Simulation summary

* AlN grown in a hydrogen ambient (10^0 bar, 1250 °C, anion share 1) with Mg at a doping level of 10^16.2 cm⁻³ and given a post-growth anneal at 1250 °C: VASP (PBEsol with hybrid band edges) (remark: hydrogen from H2 or its compound with the anion, whichever gives it the lower chemical potential) acceptor energy level 1.22 eV
* GaP, doped with 10^19.45 cm⁻³ Zn, grown at 950 °C with anion share 0.5 and 10^0 bar of hydrogen, annealed at 550 °C: HSE (33% exact exchange) with charged-cell correction acceptor energy level 0.0474 eV
* CuInSe2-based alloy (CuGaSe2 fraction: 30%, dopant: Li, doping level: 10^19/cm³, growth temp.: 580 °C, anion share: 0.9, Cu share: 0.2): our DFT code (r²SCAN) acceptor energy level 0.0393 eV
* CuGaSe2 grown at 600 °C (anion share 1, Cu share 1) with Li at a doping level of 10^19 cm⁻³: VASP (PBEsol with hybrid band edges) acceptor energy level 0.0408 eV, log10(compensating charge concentration [cm^-3]) 19.79, dopant supersaturation -0.483 eV